Q: What does r2SCAN+rVV10 give for CdSn2As2 in R-3m?
A: The mass per unit volume is 6.85 g/cm^3, the energy relative to competing phases is 40 meV per atom, the cohesive energy is 2.98 eV/atom and the density of states at the Fermi energy is 0.26 per eV per atom.

Task: estimate the Boltzmann equation in the hybrid HSE06 result for Sc₂GeTe₄ in C2/m, no. 12 (temperature: 300).
Answer: direction-averaged lattice thermal conductivity κ_lat at room temperature from the HSE06 phonon BTE 1.08 W/m-K, lowest principal lattice thermal conductivity κ_lat at room temperature with the HSE06 hybrid functional 0.77 W/m-K, lattice thermal conductivity anisotropy ratio κ_max/κ_min at room temperature (BTE, HSE06) 1.88, mean relative phonon linewidth at room temperature (BTE, HSE06) 6.15 % and relative coherence contribution to the lattice thermal conductivity at room temperature (BTE, HSE06) 18.71 %

Q: What does r2SCAN meta-GGA give for TiNbC₂ in R-3m, no. 166?
A: The mass per unit volume is 6.39 g/cm^3, the energy relative to competing phases is 7 meV per atom, the cohesive energy is 7.43 eV/atom and the density of states at the Fermi energy is 0.30 per eV per atom.

In experiments on GeTe2 (phase not stated), the optical gap is 0.82 eV (film, annealed at 100 °C, partly crystallised, Tauc plot).
Q: What does HSE06 hybrid DFT give for GeTe₂ in I-42d, no. 122?
A: The computed band gap is 1.12 eV.

Q: What does r2SCAN meta-GGA give for SrPtIn₂ in Cmcm, no. 63?
A: The current spin polarisation (positive for majority spin) is 0.00 %, the smallest principal value of the plasma frequency tensor is 3.39 eV, the maximum plasma frequency over all directions is 4.89 eV, the resistivity scaling figure of merit ρ_0 × λ is 19.0 10⁻¹⁶ Ω m², the best-axis resistivity scaling figure of merit ρ_0 × λ is 14.9 10⁻¹⁶ Ω m² and the ρ_0λ along the worst transport axis is 26.6 10⁻¹⁶ Ω m².

Q: What does r2SCAN+rVV10 give for NiSbAs in P2₁3, no. 198?
A: The shear modulus μ is 58 GPa and the Young's modulus E is 150 GPa.

Task: estimate the r2SCAN, with independent particles result for Pd2CuCd in I4/mmm.
Answer: 248 nm k value of the film 1.79 and film RI at 248 nm 1.45

Task: estimate the the Boltzmann equation for a metal (on r2SCAN's electron-phonon coupling, with PBEsol's spin-orbit correction) result for Zr₅As₂Te₄ in R-3m, no. 166.
Answer: electron mean free path λ at room temperature (r2SCAN, with any SOC correction) 4.6 nm, phonon-limited electrical resistivity at room temperature 136.09 μΩ-cm, 300 K resistivity of 8-nm-wide square nanowires from r2SCAN, corrected for spin-orbit interaction where applicable 129.5 μΩ-cm, Drude momentum relaxation time of electrons at room temperature in r2SCAN, with any spin-orbit coupling correction included 9.7 fs, resistivity anisotropy ρ_max/ρ_min (r2SCAN, with any spin-orbit correction) 7.50 and phonon-limited resistivity at room temperature along the most conductive direction (r2SCAN, with any spin-orbit correction) 96.78 μΩ-cm

Q: What does r2SCAN+D4 give for Sc₄Ir₃ in R-3m, no. 166?
A: The B_0 is 140 GPa.

Task: estimate the r2SCAN meta-GGA result for Zn3Al2S6 in C2.
Answer: mass per unit volume 3.28 g/cm^3, energy relative to competing phases 24 meV per atom and cohesive energy 3.77 eV/atom

Task: estimate the r2SCAN+rVV10 with independent particles and HSE06's gap, at long wavelengths result for Cu2ZnSiS4 in Pmn21.
Answer: long-wavelength birefringence in the independent-particle approximation 0.075 and zero-frequency IPA refractive index n(0) 2.50

Q: What does perturbation theory (r2SCAN) give for HfSnO3 in R-3?
A: The high-frequency dielectric constant used as input to AMSET is 4.4.

Task: estimate the HSE06 hybrid DFT result for ullmannite-type BiIrSe.
Answer: computed band gap 1.21 eV

Q: What does DD-RSH-CAM with spin-orbit coupling give for NaCl-type GaN?
A: The computed smallest vertical gap relative to the band gap E_g, both from DD-RSH-CAM is 1.81 eV.

Q: What does r2SCAN meta-GGA give for CaPd₂As₂ in I4/mmm, no. 139?
A: The mass per unit volume is 7.04 g/cm^3, the energy relative to competing phases is 13 meV per atom and the density of states at the Fermi energy is 0.35 per eV per atom.

Task: estimate the r2SCAN, from the Fermi surface result for Sc₂InS in R-3m, no. 166.
Answer: mean plasma frequency 3.69 eV